First-principles data

formula & case & theory & remark & result \\
\hline
Al-doped ferroelectric HfO$_{2}$ (Pca21, 6.25% cation substitution, 1.56% of O sites vacant for charge compensation) with dopants filling adjacent (001) cation planes one after another & stress-free, Hf30Al2O63 cell & HSE06 on r2SCAN+rVV10 geometries & not checked against measurements & theoretical energy band gap (counting any defect levels) 5.86 eV \\
(Mg, Si) co-doped layered hexagonal AlN with 25% Mg and 25% Si on the cation sites, layers held flat & stress-free, one quasi-random Al24Mg12Si12N48 cell & r2SCAN+rVV10 & the same calculation in HSE06 missed its lab check & theoretical energy band gap (counting any defect levels) 2.71 eV \\
wurtzite Al0.75Sc0.25N with La on 12.5% of the cation sites & stress-free, one quasi-random Al30Sc12La6N48 cell & HSE06 on r2SCAN+rVV10 geometries & this method missed its lab check & theoretical energy band gap (counting any defect levels) 3.53 eV \\
tetragonal (P42/nmc) Hf0.5Zr0.5O2 with Sc on 18.8% of the cation sites and compensating vacancies on 4.69% of the O sites & stress-free, one quasi-random Hf13Zr13Sc6O61 cell & hybrid DFT (HSE06) & not checked against measurements; the tetragonal cell is distorted, and is tetragonal only on average; nearer to cubic than to tetragonal & theoretical energy band gap (counting any defect levels) 5.64 eV \\
wurtzite-type AlN with magnesium substituted on 16.7% and silicon on 16.7% of the cation sites & (0001) film at -1% biaxial strain, one quasi-random Al32Mg8Si8N48 cell & HSE06 on r2SCAN+rVV10 geometries & this method missed its lab check & theoretical energy band gap (counting any defect levels) 4.36 eV \\
van der Waals heterostructure of monolayer InSe on polar monolayer Al$_{2}$Te$_{3}$ (α-In$_{2}$Se$_{3}$ structure) & 1×1 on 1×1 cells, the polar layer strained to fit, the polar layer's dipole away from InSe, which lies on its sixfold side & rev-vdW-DF2 with spin-orbit coupling & not checked against measurements & theoretical energy band gap 0.69 eV \\
ZrO$_{2}$:Zn (3.12 cat%) in the monoclinic P21/c phase with compensating V_O on 1.56% of sites & clamped to the polar phase's (111) plane at +2% biaxial strain, in its own lowest orientation, one quasi-random Zr31ZnO63 cell & HSE06 on r2SCAN+rVV10 geometries & not checked against measurements & theoretical energy band gap (counting any defect levels) 5.11 eV \\
Ruddlesden-Popper Ca3Hf2O7 & (001) film at +2% biaxial strain, space group Cmc21 & r2SCAN+rVV10 & not checked against measurements & theoretical energy band gap 4.89 eV \\
perovskite-type CaTiO$_{3}$ co-doped on the Ti sublattice with 1 Al and 1 Nb per 8 formula units & lowest arrangement found, stress-free, space group P-1 & DFT (LDA) & not checked against measurements & theoretical energy band gap 2.28 eV \\
polar orthorhombic Hf$_{0.5}$Zr$_{0.5}$O$_{2}$ (space group 29) with cation-site Be at 3.12% and compensating O vacancies on 1.56% of the O sublattice & (111) film at -2% biaxial strain, one quasi-random Zr16Hf15BeO63 cell & HSE06 on r2SCAN+rVV10 geometries & not checked against measurements & theoretical energy band gap (counting any defect levels) 5.51 eV \\
monoclinic (P21/c) ZrO2 with Ce on 6.25% of the cation sites, with the dopants filling adjacent cation planes in turn, normal to the polar phase's b axis & stress-free, Zr30Ce2O64 cell & hybrid DFT (HSE06) & not checked against measurements & theoretical energy band gap (counting any defect levels) 4.22 eV \\
tetragonal-phase Hf$_{0.5}$Zr$_{0.5}$O$_{2}$ with space group P42/nmc & clamped to the polar phase's (101) plane at 0% biaxial strain, in its own lowest orientation, one quasi-random Hf16Zr16O64 cell & HSE06 on r2SCAN+rVV10 geometries & not checked against measurements & theoretical energy band gap 5.96 eV \\
wurtzite GaN with Sc on 41.7% of the cation sites & (0001) film at +2% biaxial strain, one quasi-random Ga28Sc20N48 cell & r2SCAN+rVV10 & the same calculation in HSE06 missed its lab check & theoretical energy band gap (counting any defect levels) 2.69 eV \\
Si-doped t-ZrO$_{2}$ (P42/nmc, 6.25% Si on cation sites) & clamped to the polar phase's (001) plane at -2% biaxial strain, in its own lowest orientation, one quasi-random Zr30Si2O64 cell & HSE06 on r2SCAN+rVV10 geometries & not checked against measurements & theoretical energy band gap (counting any defect levels) 5.74 eV \\
monoclinic Hf$_{0.5}$Zr$_{0.5}$O$_{2}$ of space group P21/c doped with Y (3.12% of cation sites) and Ga (3.12% of cation sites), compensated by vacancies on 1.56% of O sites & stress-free, one quasi-random Hf15Zr15YGaO63 cell & hybrid DFT (HSE06) & not checked against measurements & theoretical energy band gap (counting any defect levels) 5.31 eV \\
perovskite SrTiO$_{3}$:Ba (3 Ba_Sr per 4 f.u.) & lowest arrangement found, (001) film clamped to the lattice of SrMoO3, space group Pm & HSE06 on r2SCAN+rVV10 geometries & not checked against measurements; for one orientation of the dopants & theoretical energy band gap 3.62 eV \\
Y-substituted Al$_{0.75}$Sc$_{0.25}$N in the layered hexagonal phase, kept flat, with Y at 4.17% cation-site occupancy & stress-free, one quasi-random Al34Sc12Y2N48 cell & HSE06 on r2SCAN+rVV10 geometries & this method missed its lab check & theoretical energy band gap (counting any defect levels) 2.95 eV \\
La-substituted Al$_{0.75}$Sc$_{0.25}$N in the layered hexagonal phase, kept flat, with La at 16.7% cation-site occupancy & clamped to the wurtzite phase's (0001) plane at +3% biaxial strain, one quasi-random Al28Sc12La8N48 cell & DFT (PBEsol) & the same calculation in HSE06 missed its lab check & theoretical energy band gap (counting any defect levels) 1.25 eV \\
rock-salt MgO with 1 Be for Mg in 16 formula units & (111) film clamped to the lattice of NbN, space group Cm & DD-PBE0 on r2SCAN+rVV10 geometries & not checked against measurements & theoretical energy band gap 6.62 eV \\
oxygen-doped wurtzite AlN (6.25% of the anion sites) with 2.08% compensating cation vacancies & stress-free, Al47N45O3 cell & hybrid DFT (HSE06) & this method missed its lab check & theoretical energy band gap (counting any defect levels) 4.64 eV \\
Ce-doped t-ZrO$_{2}$ (P42/nmc, 37.5% Ce on cation sites) & stress-free, one quasi-random Zr20Ce12O64 cell & HSE06 on r2SCAN+rVV10 geometries & not checked against measurements & theoretical energy band gap (counting any defect levels) 3.86 eV \\
tetragonal (P42/nmc) HfO2 with Ti on 12.5% of the cation sites & clamped to the polar phase's (111) plane at -2% biaxial strain, in its own lowest orientation, one quasi-random Hf28Ti4O64 cell & HSE06 on r2SCAN+rVV10 geometries & not checked against measurements; the tetragonal cell is distorted, and is tetragonal only on average; the atoms moved further after the cell was relaxed, which leaves some stress & theoretical energy band gap (counting any defect levels) 4.72 eV \\
LaScO$_{3}$ (perovskite) & (001) film at -3% biaxial strain, space group P21/m & r2SCAN+rVV10 & not checked against measurements & theoretical energy band gap 4.49 eV \\
polar orthorhombic (Pca21) ZrO2 with Y on 6.25% of the cation sites and compensating vacancies on 1.56% of the O sites & (001) film at +1% biaxial strain, one quasi-random Zr30Y2O63 cell, uniform polarization reversal with the polar and spacer layers swapping roles & HSE06 on r2SCAN+rVV10 geometries & - & theoretical energy band gap (at the transition state) 5.15 eV \\
polar orthorhombic Hf$_{0.5}$Zr$_{0.5}$O$_{2}$ (space group 29) with cation-site Yb at 6.25% and compensating O vacancies on 1.56% of the O sublattice & stress-free, one quasi-random Hf15Zr15Yb2O63 cell & DFT (LDA) & not checked against measurements; 4f levels left out & theoretical energy band gap (counting any defect levels) 3.36 eV \\
polar orthorhombic Hf$_{0.5}$Zr$_{0.5}$O$_{2}$ (space group 29) with cation-site Y at 18.8% and compensating O vacancies on 4.69% of the O sublattice & stress-free, one quasi-random Hf13Zr13Y6O61 cell & HSE06 on r2SCAN+rVV10 geometries & not checked against measurements; the polar phase is strongly distorted; a more distorted form of the stress-free polar phase is lower & theoretical energy band gap (counting any defect levels) 5.35 eV \\
cation-codoped polar orthorhombic HfO$_{2}$ containing In (6.25% of cation sites) and Nb (6.25% of cation sites) & stress-free, one quasi-random Hf28In2Nb2O64 cell & HSE06 on r2SCAN+rVV10 geometries & not checked against measurements & theoretical energy band gap (counting any defect levels) 4.67 eV \\
wurtzite ZnO with Mg on 25% of the cation sites & stress-free, one quasi-random Zn36Mg12O48 cell, uniform polarization reversal through the layered hexagonal structure & HSE06 on r2SCAN+rVV10 geometries & - & theoretical energy band gap (at the transition state) 3.20 eV \\
wurtzite AlN with Y on 8.33% of the cation sites & (0001) film at +3% biaxial strain, one quasi-random Al44Y4N48 cell & HSE06 on r2SCAN+rVV10 geometries & this method missed its lab check & theoretical energy band gap (counting any defect levels) 4.58 eV \\
polar orthorhombic (Pca21) Hf0.5Zr0.5O2 with Al on 6.25% of the cation sites and compensating vacancies on 1.56% of the O sites & (111) film at +1% biaxial strain, one quasi-random Hf15Zr15Al2O63 cell & HSE06 on r2SCAN+rVV10 geometries & not checked against measurements & theoretical energy band gap (counting any defect levels) 5.10 eV \\
anatase TiO2 with 1 Ga for Ti and 1 interstitial Li in 8 formula units & lowest arrangement found, stress-free, space group P222 & DD-PBE0 on r2SCAN+rVV10 geometries & not checked against measurements & theoretical energy band gap 3.48 eV \\
Y,Ce-codoped t-Hf$_{0.5}$Zr$_{0.5}$O$_{2}$ (P42/nmc) with 6.25% Y and 3.12% Ce on the cation sublattice and 1.56% of O sites vacant for charge compensation & stress-free, one quasi-random Zr15Hf14Y2CeO63 cell & DFT (r2SCAN) & not checked against measurements & theoretical energy band gap (counting any defect levels) 2.39 eV \\